Calculated properties

1. thermal ALD of rhodium films on Rh(111) from the β-diketonate precursor Rh(acac)(CO)2 with H2O2 as the second reactant, doses: 10 Pa for 2 s then 100 Pa for 10 s, with 5 s purges, acac: acetylacetonate: a mean-field microkinetic model on optB88-vdW//rev-vdW-DF2 (worse than guessing on published processes) (remark: this model missed its lab check; the model has no sink for the precursor's carbon, so any that stays limits growth; saturation is unsure, as dense layers rebuild the surface) lowest temperature of the ALD window (scanned from 50 to 400 °C) 200 °C
2. thermal ALD of Ru films on a Ru(0001) substrate by alternating pulses of Ru(CH3)Cp(CO)2 and O3, doses: 10 Pa for 2 s then 100 Pa for 10 s, with 5 s purges: a mean-field microkinetic model on RPBE//rev-vdW-DF2 (worse than guessing on published processes) (remark: this model missed its lab check; the model has no sink for the precursor's carbon, so any that stays limits growth) lowest temperature of the ALD window (scanned from 50 to 400 °C) 275 °C
3. three-step thermal ALD of Mo on the Mo(110) surface with sequential Mo(CH2CHCH2)4, O3 and H2 exposures, doses: 10 Pa for 2 s then 100 Pa for 10 s then 100 Pa for 10 s, with 5 s purges: a mean-field microkinetic model on RPBE//rev-vdW-DF2 (worse than guessing on published processes) (remark: this model missed its lab check; the precursor already loosens a ligand as it lands; the model has no sink for the precursor's carbon, so any that stays limits growth; saturation is unsure, as dense layers rebuild the surface) lowest temperature of the ALD window (scanned from 50 to 400 °C) 325 °C
4. Ir thermal ALD on Ir(111) with Ir(CH2CHCH2)3 as the precursor and O3 as the co-reactant, doses: 10 Pa for 2 s then 100 Pa for 10 s, with 5 s purges: a mean-field microkinetic model on r2SCAN+rVV10//rev-vdW-DF2 (worse than guessing on published processes) (remark: this model missed its lab check; the precursor already loosens a ligand as it lands; the model has no sink for the precursor's carbon, so any that stays limits growth; saturation is unsure, as dense layers rebuild the surface) lowest temperature of the ALD window (scanned from 50 to 400 °C) 200 °C
5. thermal TiSi2 ALD on Si-terminated C49-TiSi2(021) (a < c < b) using TiCl4/Si3H8 cycles, doses: 10 Pa for 2 s then 100 Pa for 10 s, with 5 s purges: a mean-field microkinetic model on rev-vdW-DF2 (worse than guessing on published processes) (remark: this model missed its lab check; some by-products' volatility is assumed) lowest temperature of the ALD window (scanned from 50 to 400 °C) 275 °C, highest temperature of the ALD window (scanned from 50 to 400 °C) 400 °C
6. thermal ALD of WSi2 on the Si-terminated (112) face of WSi2 in its tetragonal structure (WF6 pulse then SiH3Cl pulse), doses: 10 Pa for 2 s then 100 Pa for 10 s, with 5 s purges: a mean-field microkinetic model on rev-vdW-DF2 (worse than guessing on published processes) (remark: this model missed its lab check; some by-products' volatility is assumed; saturation is unsure, as dense layers rebuild the surface; rests on which adsorbates are assumed to crowd each other; a dose's limit may be the assumed depth at some temperatures) lowest temperature of the ALD window (scanned from 50 to 400 °C) 400 °C, highest temperature of the ALD window (scanned from 50 to 400 °C) 400 °C